{"formula": "HfTiSi2C4", "sg": "P3m1", "xc": "DFT (r2SCAN)", "calculated direct band gap [eV]": 1.309}
{"formula": "CuSmBiO4", "sg": "I4mm, No. 107", "case": "under uniaxial strain of +2.4% in the [100] direction", "xc": "DFT (PBE)", "density of electronic states g(E) within roughly 0.2 eV on either side of the Fermi level [states/eV per atom]": 0.735, "degree of spin polarisation around E_F [%]": 86.48, "largest local spin magnetic moment μ_spin [μB]": 4.948, "strain energy per atom [meV atom⁻¹]": 3.150, "σ (uniaxial, tension positive) [GPa]": 3.077}